Calculated properties

- Ga2Al3As4Sb [R3m, #160]: MACE-MPA-0 (machine-learned potential) G_Hill 30.89 GPa, polycrystalline Young's modulus (Hill) 80.52 GPa, single-crystal elastic constant C11 117.4 GPa, single-crystal elastic constant C12 47.79 GPa, single-crystal elastic constant C13 39.18 GPa, single-crystal elastic constant C33 126.8 GPa
- Ni3Fe [Pmmn, #59], (1 0 0) slab, slab thickness = 8.0 Å: GGA-PBEsol surface energy γ 2.36 J m-2
- YAl3N4 [P3m1]: GGA-PBE a-axis length 3.272 Å, lattice constant c 10.67 Å
- SnSSe [I41md], neutral S vacancy, 24-atom cell, from the pure elements: GGA-PBEsol formation energy 1.41 eV
- PdAu3, (111) thin film, with a thickness of about 9 Å: vdW-DF-cx (remark: doubtful) density of states N(E) averaged over approximately E_F ± 0.2 eV 0.366 states/eV per atom
- YNbO4 [F222, #22]: HSE06@PBE calculated band-gap energy 3.75 eV [observed: YNbO4 (C2/c): band gap = 4.1 eV]
- TaSi3C2Ge2 [Pm, #6], neutral Cu interstitial, 32-atom supercell: GGA-PBE maximum atomic displacement in the host lattice 0.562 Å
- NiCu2 [Immm, #71]: MEAM (force field) volume 11.5 Å^3/atom
- GeSiCSn [P3m1]: PBE+D3 calculated band-gap energy 0.00 eV
- ordered Mg0.5Zn0.5O, (110) thin film, parent-cubic {100} orientation, with a thickness of about 8 Å: GGA-PBEsol ionisation energy 4.56 eV
- Cs2SiP2 [Ibam, #72]: GGA-PBEsol formation energy from the elements -0.53 eV/atom
- La4BiSb [I4mm], (100) surface, 4.7 Å film: GGA-PBE density of states N(E) averaged over approximately E_F ± 0.2 eV 2.051 states/eV per atom
- Cd2Mn3Te5 [R3m, #160], (11-20) slab, slab thickness = 4.5 Å: GGA-PBE (remark: not the ground state) maximum atom-resolved spin moment 4.583 Bohr magnetons
- β-Si3N4, (0001) slab, slab thickness = 7.3 Å: HSE06 EA 3.36 eV [observed: Si3N4 (amorphous): electron affinity = 2.1 eV]
- TlGaPAs [P3m1], (11-20) surface, 10.2 Å film: PET-OMAD-S (machine-learned potential) surface energy γ 0.36 J m-2
- Ca2NI [R-3m, #166], (11-20) slab, slab thickness = 7.5 Å: HSE06@PBE calculated band-gap energy 2.26 eV
- ordered Ge0.25Si0.75 [Pm, #6], neutral Si vacancy (site 1 of 9), Si-rich case, periodic cell with 24 atoms: r²SCAN formation energy 3.38 eV
- 1T-VS2: r2SCAN+D3(BJ) formation energy from the elements -1.06 eV/atom
- Nb3Al8 [C2/m, #12]: GGA-PBE formation energy from the elements -0.34 eV/atom
- ε-FeSi [P213]: GGA-PBE volume 11.0 Å^3/atom
- Th2S3-type Ti2O3 [Pnma], (100) surface, 7.8 Å film: LAK vacuum work function 4.41 eV [observed: Ti2O3 (R-3c): work function = 3.9 eV (single crystal, (10-12) face, UHV cleaved)]
- GeSb2Te4 [R3m, #160], freestanding sheet, 1 ML: r2SCAN+rVV10 average nearest-neighbor distance 2.959 Å, vertical height h between the lowest and highest atoms 11.07 Å, a-axis length 4.216 Å
- ordered TiGe0.5Si1.5 [P2, #3], substitutional Bi impurity at the Ge site (site 1 of 2), 1 out of 6: GGA-PBE (remark: doubtful: it includes the strain energy of another functional's geometry) substitutional energy 2.01 eV
- Sn2Si3C2Ge3 [P1, #1], neutral C vacancy (next to 1 Si), 30-atom supercell: r²SCAN density of states N(E) averaged over approximately E_F ± 0.4 eV 0.174 states/eV per atom
- Bi2S3, freestanding sheet: GGA-PBEsol ionisation energy 6.37 eV
- beta-PdCu, (1 1 0) slab, slab thickness = 14.7 Å: LDA vacuum work function 5.44 eV
- Rh, (3 1 1) slab, slab thickness = 12.5 Å: GGA-PBEsol calculated band-gap energy 0.00 eV [observed: bulk Rh (Fm-3m): band gap = 0 eV (a metal, no gap)]
- ScAsSe2Te [R3m], sheet, 1 layer: PBE+D3(BJ) (remark: doubtful) ionisation energy 6.26 eV
- Na3VO4 [I-42m, #121], (1 0 0) slab, slab thickness = 12.5 Å: GGA-PBE EA 3.02 eV
- In2NP [P3m1, #156], (11-20) slab, slab thickness = 3.8 Å: GGA-PBEsol average nearest-neighbor distance 2.157 Å, slab thickness between the outermost nuclei 3.022 Å, shortest nearest-neighbor distance 2.049 Å
- zinc-blende AlP [F-43m], Zn substituting for Al, 1 in 16: GGA-PBEsol a-axis length 5.466 Å, average distance from the dopant site to its 4 nearest neighbors 2.353 Å, change in average atomic volume -0.268 %
- t-ZrO2, (1 0 0) slab, slab thickness = 9.0 Å: GGA-PBE calculated E_g^dir 3.058 eV [observed: ZrO2 (tetragonal, P42/nmc): smallest direct gap = 5.87 eV (film, nanostructure, 5 nm layers in Al2O3 nanolaminate, Al2O3 absorption subtracted, optical transmission and reflection)]